Calculated properties

G0W0@ωB97X-D3(BJ)//ωB97X-D3(BJ) run on gaseous Si(SH)4, name: tetrakis(sulfanyl)silane (remark: not checked against measurements) finished: binding energy of occupied level 9 (counted from the highest, with levels of like energy grouped) = 22.6 eV, binding energy of occupied level 10 (counted from the highest, with levels of like energy grouped) = 24.1 eV
G0W0@ωB97X-D3(BJ)//ωB97X-D3(BJ) run on gaseous imidazole (remark: not checked against measurements) finished: binding energy of occupied level 9 (counted from the highest, with levels of like energy grouped) = 20.3 eV, binding energy of occupied level 10 (counted from the highest, with levels of like energy grouped) = 23.9 eV, binding energy of occupied level 11 (counted from the highest, with levels of like energy grouped) = 27.2 eV, binding energy of occupied level 12 (counted from the highest, with levels of like energy grouped) = 31.1 eV
G0W0@ωB97X-D3(BJ)//ωB97X-D3(BJ) run on gaseous SeH(NCO), name: hydrido(isocyanato)selenium (remark: not checked against measurements) finished: binding energy of occupied level 9 (counted from the highest, with levels of like energy grouped) = 23.7 eV, binding energy of occupied level 10 (counted from the highest, with levels of like energy grouped) = 29.5 eV, binding energy of occupied level 11 (counted from the highest, with levels of like energy grouped) = 34.1 eV
G0W0@ωB97X-D3(BJ)//ωB97X-D3(BJ) run on gaseous BFI2, name: fluorodiiodoborane (remark: not checked against measurements) finished: binding energy of occupied level 9 (counted from the highest, with levels of like energy grouped) = 21.7 eV, binding energy of occupied level 10 (counted from the highest, with levels of like energy grouped) = 22.5 eV, binding energy of occupied level 11 (counted from the highest, with levels of like energy grouped) = 38.6 eV